Calculated properties

| compound | system | theory | remark | result |
|---|---|---|---|---|
| the gas-phase reaction S(NEtMe)2 → S(NEtMe) + NEtMe | - | PBE0-D3(BJ) | not checked against measurements | bond dissociation enthalpy at 298 K 189.4 kJ/mol; reaction entropy at 298 K and 1 bar 211 J/(mol K) |
| gas-phase reaction SeMe(NEtMe) → SeMe + NEtMe | - | PBE0-D3(BJ) | not checked against measurements | bond dissociation enthalpy at 298 K 191.6 kJ/mol; reaction entropy at 298 K and 1 bar 178 J/(mol K) |
| gas-phase reaction TiF4(PMe3) → TiF4 + PMe3 | - | ωB97M-V//PBE0-D3(BJ) | not checked against measurements | bond dissociation enthalpy at 298 K 59.4 kJ/mol; Gibbs energy of reaction at 298 K and 1 bar 17 kJ/mol; Gibbs energy of reaction at 500 K and 1 bar -16 kJ/mol; Gibbs energy of reaction at 700 K and 1 bar -47 kJ/mol |
| gas-phase reaction SiMe3(OH) → SiMe3 + OH | - | CCSD(T)//PBE0-D3(BJ) | not checked against measurements | bond dissociation enthalpy at 298 K 545.2 kJ/mol |
| gas-phase reaction CuCp2 → CuCp + Cp | - | r²SCAN-D4//PBE0-D3(BJ) | not checked against measurements | bond dissociation enthalpy at 298 K 240.2 kJ/mol |
| the gas-phase reaction BMe2(NH2) → BMe2 + NH2 | - | PBE0-D3(BJ) | not checked against measurements | bond dissociation enthalpy at 298 K 555.4 kJ/mol; reaction entropy at 298 K and 1 bar 179 J/(mol K) |
| gas-phase reaction AsMe2(NEt2) → AsMe2 + NEt2 | - | ωB97M(2)//PBE0-D3(BJ) | not checked against measurements | bond dissociation enthalpy at 298 K 242.9 kJ/mol |
| the gas-phase reaction NBr2 → NBr + Br | - | ωB97M(2)//PBE0-D3(BJ) | not checked against measurements | bond dissociation enthalpy at 298 K 152.0 kJ/mol |
| the gas-phase reaction InCl2(StBu) → InCl2 + StBu | - | ωB97M-V//PBE0-D3(BJ) | not checked against measurements | bond dissociation enthalpy at 298 K 284.2 kJ/mol; Gibbs energy of reaction at 298 K and 1 bar 230 kJ/mol; Gibbs energy of reaction at 500 K and 1 bar 190 kJ/mol; Gibbs energy of reaction at 700 K and 1 bar 150 kJ/mol |
| gas-phase reaction MnCp(CO)2(CNMe) → MnCp(CO)(CNMe) + CO | CNMe: methyl isocyanide | r²SCAN-D4//PBE0-D3(BJ) | this method missed its lab check | bond dissociation enthalpy at 298 K 230.1 kJ/mol |
| gas-phase reaction Si(NMe2)3(acac) → Si(NMe2)2(acac) + NMe2 | acac: acetylacetonato | CCSD(T)//PBE0-D3(BJ) | not checked against measurements | bond dissociation enthalpy at 298 K 204.5 kJ/mol |
| gas-phase reaction InH3(NH2Me) → InH3 + MeNH2 | - | ωB97M(2)//PBE0-D3(BJ) | this method missed its lab check | bond dissociation enthalpy at 298 K 85.9 kJ/mol |
| the gas-phase reaction HfF → Hf + F | - | r²SCAN-D4//PBE0-D3(BJ) | not checked against measurements; spin-orbit coupling is treated only roughly; the program warned about an electronic state | bond dissociation enthalpy at 298 K 650.3 kJ/mol |
| gas-phase reaction NbCl5(AsH3) → NbCl5 + AsH3 | - | r²SCAN-D4//PBE0-D3(BJ) | not checked against measurements | bond dissociation enthalpy at 298 K 35.7 kJ/mol |
| gas-phase reaction YFCl2 → YCl2 + F | - | PBE0-D3(BJ) | not checked against measurements | bond dissociation enthalpy at 298 K 644.4 kJ/mol; reaction entropy at 298 K and 1 bar 128 J/(mol K) |
| gas-phase reaction Cu(hfac)(CNMe) → Cu(hfac) + CNMe | CNMe: methyl isocyanide, hfac: hexafluoroacetylacetonato | PBE0-D3(BJ) | this method missed its lab check | bond dissociation enthalpy at 298 K 195.3 kJ/mol; reaction entropy at 298 K and 1 bar 129 J/(mol K) |